With r2SCAN meta-GGA, we obtain for Sc5In (Cmmm) a shear modulus μ of 40.1 GPa, an E-modulus of 98.9 GPa, a negative ratio of transverse to axial strain of 0.23, a calculated density of 3.94 g/cc, a B of 62.0 GPa and a universal anisotropy index A^U of 0.89.
With r2SCAN meta-GGA, we obtain for CsAu3Ga2 (Pnma) an electronic density of states at the Fermi level N(EF) of 0.32 per eV per atom.
With r2SCAN meta-GGA, we obtain for Sr3Ag8Al3 (C2/m) a mean Bader effective charge QB of Sr of 1.39 e, a mean Bader effective charge QB of Ag of -0.84 e and a mean Bader effective charge QB of Al of 0.86 e.
With r2SCAN meta-GGA, we obtain for BaGaB4O8(OH)·H2O (P-1) an E_above_hull of 1 meV atom⁻¹, a cohesive energy of 5.73 eV per atom and a calculated density of 3.35 g/cc.
With r2SCAN meta-GGA, we obtain for NaTbSi2O6 (P-1) (remark: 4f levels left out) a band gap pressure coefficient of 37.5 meV/GPa, a calculated dE_g/d ln V of -2.86 eV, a calculated slope of the minimum direct gap vs. ln(V/V0) of -3.05 eV and a B of 76.2 GPa.
With r²SCAN+rVV10, we obtain for K3Tb2TmSe6 (C2/m) an energy separation ΔE to the next valence band of 0.00 eV.
Calculations on Au8Al3 (R-3c) with r2SCAN meta-GGA yield a mean Bader basin volume V_Bader of Au of 20.6 Å³ and a mean Bader basin volume V_Bader of Al of 6.5 Å³.
With r²SCAN+rVV10, we obtain for InS (indium monosulfide) (P63/mmc) an energy separation ΔE to the next valence band of 1.03 eV.
With r2SCAN meta-GGA, we obtain for CsTlRhF6 (P312) an E_above_hull of 60 meV atom⁻¹, a cohesive energy of 3.64 eV per atom, a calculated density of 4.61 g/cc and a DFT+SOC formation energy of -2.129 eV per atom.
With r2SCAN meta-GGA, we obtain for NbRuP (Pnma) a mean Bader basin volume V_Bader of Nb of 13.1 Å³, a mean Bader basin volume V_Bader of Ru of 14.9 Å³ and a mean Bader basin volume V_Bader of P of 14.3 Å³.
Calculations on MnPt2Ag (P4/mmm) with r2SCAN meta-GGA yield an electronic density of states at the Fermi level N(EF) of 0.40 per eV per atom.
With r²SCAN+rVV10, we obtain for Mg2Al2Se5 (P-3m1) a mean Bader basin volume V_Bader of Mg of 5.9 Å³, a mean Bader basin volume V_Bader of Al of 6.6 Å³ and a mean Bader basin volume V_Bader of Se of 36.7 Å³.